Calculated properties

monoclinic HfO2 in P21/c, La on Hf's site next to W on Hf's site, charge -1, spin 1, about C1 symmetry, nucleus: Hf with 7 O at 1.98 to 2.35 Å, 3.46 Å from the atom with the most spin
functional: HSE06
remark: hardly checked against measurements for such a metal; the isotropic part lacks core polarization
Hf-177 isotropic HFCC: 5.12 MHz
axial part (A∥ − A_iso)/2 of the ¹⁷⁷Hf hyperfine tensor: 0.43 MHz